[r2SCAN] Sn at the Σ17 (530)[001] symmetric tilt grain boundary in bcc Mo, most stable site, one solute atom per 0.87 nm²: closest Sn-Mo separation at the solute atom = 2.77 Å, Bader charge of solute Sn = -0.20 e, V_Voronoi of the Sn solute = 18.6 Å^3